Simulation summary

With r²SCAN+D3(BJ), we obtain for PtS2O8 in C2/m an a of 9.697 Å, a cell parameter along the b axis of 6.638 Å and a unit cell dimension c of 4.549 Å. With HSE, we obtain for Sn substituting for Sb (site 2 of 3) in La2AuSb4 in P-4m2 (25% Sn) a density of states N(E) averaged over approximately E_F ± 0.4 eV of 0.415 states/eV per atom. With vdW-DF-cx, we obtain for the (10-10) surface of Pb5SnS4Se2 in P-3m1 (10.9 Å film) a valence band maximum below the vacuum level of 4.82 eV. Experiment gives SiO2 (quartz, P3121) a band gap of 9.0 eV (approximate). Calculations on SiO2 (silica) in Ibam with HSE yield a calculated largest energy gap near the Fermi level of 7.621 eV and a calculated E_gap (HOMO-LUMO) of 7.621 eV.